DFT results

Formula & Space group & System & Theory & Remark & Result \\
\hline
HfPt3S6Se2 & P3m1 & - & rVV10 & - & calculated E_gap 0.27 eV \\
Au3VSe4 & P-43m & (110) biaxial strain, ε = +1.5% & DFT-HSE06 & - & calculated E_gap 1.16 eV \\
CsPdBr3 & C2/m & (100) biaxial strain, ε = +4.5% & DFT-PBEsol & - & softest optical mode frequency at q = 0 (negative if unstable) 10.02 1/cm \\
Mg4CdSSe4 & Imm2 & - & DFT-r2SCAN & - & me* 0.22 mₑ \\
NbVW2 & Cmmm & - & HSEsol & - & volume 15.2 Å³/atom \\
AlB2PAs2 & Imm2 & - & DFT-PBEsol & - & B0 116 GPa \\
ordered Si0.25Ge0.75S2 & I-42m & - & HSE06+D3(BJ) & - & me* 0.33 mₑ \\
Sr2Y & R-3m & - & DFT-PBEsol & doubtful & ρ(300 K) 140.7 μΩ·cm \\
BaAg2SnS4 & I222 & uniaxial strain ∥ [010]: -2.4% & DFT-r2SCAN & without LO-TO splitting & highest optical phonon frequency at Γ 351 1/cm \\
Rh2AgZn3 & Cmmm & - & DFT-HSE06 & without LO-TO splitting & highest optical phonon frequency at Γ 225 1/cm \\
LaLuSbTe & R3m & - & r2SCAN+SOC & - & formation energy per atom -1.51 eV per atom \\
KRb3Pd2O4 & Cm & - & r2SCAN+D3(BJ) & doubtful: it includes the strain energy of another functional's geometry & enthalpy of mixing ΔH_mix from the Immm end members Rb2PdO2 and K2PdO2 5.082 meV atom⁻¹ \\
RhAsSe & P213 & - & TM & - & volume 17.5 Å³/atom \\
MnFeZn4 & P4/mmm & - & DFT-HSE06 & - & formation energy per atom -0.02 eV per atom \\
RbY2AgS4 & P-6m2 & - & DFT-HSE06 & - & calculated E_gap 3.17 eV \\
CaSnCl4 & C2/m & with the lattice vectors of CaSnBr4 & r2SCAN+rVV10 & without LO-TO splitting & highest optical phonon frequency at Γ 230 1/cm \\